PBE0-D3(BJ)/SMD//B3LYP-D4 with no outer waters run on the aqueous conversion of [TiO(H3SiO4)(OH)2]⁻ (tetrahedral, singlet, ligand bound by 1 O, protonated at O ×3) to [Ti(H3SiO4)(OH)4(H2O)]⁻ (octahedral, singlet, ligand bound by 1 O, protonated at O ×3), balanced by liquid water; ligand, in any protonation state: silicate (remark: not checked against measurements) finished: standard Gibbs energy difference (products − reactants) at 25 °C = 34.0 kJ/mol
r²SCAN run on chlorine substituting for oxygen in amorphous indium gallium zinc oxide (In:Ga:Zn = 4:1:1), on O site, pre-defect bond distances 1.96 Å to Zn and 2.09/2.14/2.20 Å to In, EC − EF = 0, w.r.t. ½Cl2 and ½O2 (remark: a learned potential made the glass; not checked against measurements; one site in one model; includes a lasting rearrangement of the glass) finished: charged-state formation energy (q = +1) = 1.54 eV
r2SCAN+rVV10//rev-vdW-DF2 run on reaction Ru(hfac)2(CO)2* + O* → Ru(hfac)(CO)2* + CF3C(O)2CHC(CF3)O* on Ru(0001), hfac: hexafluoroacetylacetonate (remark: the same calculation in rev-vdW-DF2 missed its lab check; only an estimate, as no saddle converged) finished: Ea relative to separately adsorbed reactants = 2.22 eV
PBE0-D3(BJ) on r2SCAN+rVV10 geometries run on hydrogen-free silicon oxycarbide glass with 9 atomic percent carbon (simulated as Si42C10O64), reaction Si-C + NH3 → Si-NH2 + H-C of one molecule with one Si-C bond, at one 2.05 Å Si–C bond selected for a low transition-state energy, attacked Si coordinated by 2 O and 2 C, leaving C by 4 Si at 100°, 101° and 113° to that bond (remark: barely checked against measurements; the glass is a bond-switching model; probably about 0.2 eV too low, to judge by coupled cluster on molecules) finished: reaction barrier measured from the free molecule and the empty glass = 0.27 eV, energy barrier relative to the most stable pre-reaction complex at the bond = 0.96 eV